MACE-MPA-0 (machine-learned potential) predicts that the point defect Mo_W^0 in MoW2NbS8 in Imm2 (relative to the pure elements, supercell of 24 atoms) (remark: doubtful: it includes the strain energy of another functional's geometry) has a formation energy of -0.17 eV.
HSE06 gives the point defect Ti_Zr^0 in ZrTi2CrN4 in P4/mmm (relative to the pure elements, supercell of 32 atoms) (remark: doubtful: it includes the strain energy of another functional's geometry) a formation energy of -0.35 eV.
PBEsol gives the point defect V_P^0 in AlBaP2O8 in P-3m1 (relative to the pure elements, supercell of 36 atoms) (remark: doubtful: the cell isn't fully relaxed) a formation energy of 14.19 eV.
PBEsol gives a neutral Ta vacancy in TiTaAl2 in P4/mmm (32-atom cell, from the pure elements) a formation energy of 1.41 eV.
r²SCAN+SOC predicts that the point defect Vac_C^0 (next to 3 V and 3 Zr) in V3ZrC4 in R-3m (relative to the pure elements, supercell of 32 atoms) has a formation energy of 0.52 eV.
r²SCAN+D4 predicts that the point defect In_Ga^0 (site 1 of 2) in GaIn3Se4 in P1 (relative to the pure elements, supercell of 32 atoms) (remark: doubtful: it includes the strain energy of another functional's geometry) has a formation energy of -0.07 eV.
PBEsol predicts that the point defect Sn_Pd^0 in Sn2AuPdLa in P4/nmm (relative to the pure elements, supercell of 30 atoms) has a formation energy of 1.67 eV.
MACE-MPA-0 (machine-learned potential) gives the point defect V_Ba^0 in ZnMg11Ba in C2/m (relative to the pure elements, supercell of 52 atoms) a formation energy of 2.43 eV.
GAM gives the point defect V_O^0 (next to 2 Ti) in Ti2NbSr3O9 in P-3m1 (relative to the pure elements, supercell of 30 atoms) a formation energy of 5.43 eV.
PBEsol gives a neutral Sn vacancy in SrRhSn in P4/nmm (24-atom cell, from the pure elements) a formation energy of 2.86 eV.
SevenNet-l3i5 (machine-learned potential) predicts that a neutral Nb vacancy in Hf2NbCr2C5 in R3m (40-atom cell, from the pure elements) has a formation energy of 5.44 eV.
HSE06 predicts that the point defect V_O^0 (next to 2 In and 1 Sb) in In2MoSbO8 in Cmmm (relative to the pure elements, supercell of 24 atoms) (remark: not the ground state) has a formation energy of 3.30 eV.